First-principles data

When interstitial H next to C-site B (H_{i}–B_{C}) in 4H-carborundum (space group P6_3mc) (C(k) site, total magnetization 1 μ_B (q = -1) and 0 μ_B (q = -2)) is calculated with DD-r2SCAN (remark: one charge is never the lowest (negative U); the pair isn't bound at some charges; such values missed their lab check), the structural relaxation energy of the q = -1 state from the atomic positions of the q = -2 state is 0.96 eV.
When a missing Ga atom next to Ga-site Al (v_{Ga}–Al_{Ga}) in gallium mononitride (spin state with total moment 2 μB for defect charge -1 and 1 μB for defect charge -2) is calculated with HISS (remark: such values missed their lab check), the structural relaxation energy of the q = -1 state from the atomic positions of the q = -2 state is 0.69 eV, the S_HR in charge state -1, from the geometry of charge state -2 is 15, the effective vibrational energy ħΩ of the charge -1 state along the -1/-2 configuration coordinate is 40 meV, the structural relaxation energy of the q = -2 state from the atomic positions of the q = -1 state is 0.73 eV, the S_HR in charge state -2, from the geometry of charge state -1 is 15 and the effective vibrational energy ħΩ of the charge -2 state along the -1/-2 configuration coordinate is 43 meV.
When a vacancy of O next to a vacancy of O in monoclinic HfO2 (space group P21/c) (on the O site with 4 Hf neighbours at a mean 2.20 Å and the O site with 3 Hf neighbours at a mean 2.08 Å, net spin 0 μB at charge +2 and 1 μB at charge +1, in a metastable form at charge +2) is calculated with DD-r2SCAN (remark: the pair isn't bound at some charges; such values missed their lab check), the structural relaxation energy of the q = +2 state from the atomic positions of the q = +1 state is 0.85 eV, the S_HR in charge state +2, from the geometry of charge state +1 is 28, the effective vibrational energy ħΩ of the charge +2 state along the +2/+1 configuration coordinate is 23 meV, the structural relaxation energy of the q = +1 state from the atomic positions of the q = +2 state is 0.84 eV, the S_HR in charge state +1, from the geometry of charge state +2 is 28 and the effective vibrational energy ħΩ of the charge +1 state along the +2/+1 configuration coordinate is 23 meV.
We ran HSE06 on a missing O atom next to Ga-site Sn (v_{O}–Sn_{Ga}) in monoclinic gallium sesquioxide (CN(Ga site) = 4 O at 1.84 Å on average, CN(O site) = 3 Ga at 1.91 Å on average, total moment 1 μ_B in the +2 charge state and 0 μ_B in the +1 charge state, using the metastable structure of the +2 charge state) (remark: one charge is never the lowest (negative U); the pair isn't bound at some charges; such values missed their lab check) and found that its structural relaxation energy of the q = +2 state from the atomic positions of the q = +1 state is 0.94 eV, its S_HR in charge state +2, from the geometry of charge state +1 is 32, its effective vibrational energy ħΩ of the charge +2 state along the +2/+1 configuration coordinate is 23 meV, its structural relaxation energy of the q = +1 state from the atomic positions of the q = +2 state is 1.04 eV, its S_HR in charge state +1, from the geometry of charge state +2 is 33 and its effective vibrational energy ħΩ of the charge +1 state along the +2/+1 configuration coordinate is 25 meV.